Computed values

r²SCAN on r²SCAN+rVV10 geometries predicts that reacted acetic acid (split into C2H3O2 (on Hf) and H (on O)) on bare a-HfO₂ (coverage 0.84 per nm²) (remark: one small patch, and a learned potential made the glass; other products may be lower) has a vacuum-level shift upon adsorption (vs. the adsorbate-free surface) of -0.22 eV.